Simulation summary

monoclinic VP2O7 in C2/c, no. 15, vanadium-site iron, 1 in 4 | r2SCANh (remark: doubtful) | calculated largest gap near EF: 1.152 eV
rhombohedral BaPdZn2 in R3m, no. 160 | MACE-MPA-0 (machine-learned potential) | average volume per atom: 25.2 Å³ per atom